Simulation summary

When RaCuScSe₃ (space group Cmcm, No. 63) is calculated with r2SCAN+rVV10, the electric field gradient (EFG) V_zz at scandium nuclei is 0.83 ×10²¹ V/m², the electric field gradient asymmetry η at the scandium nucleus is 0.64, the magnitude of e²qQ/h at the Sc site is 4.41 MHz and the highest nuclear quadrupole resonance frequency of scandium is 0.904 MHz.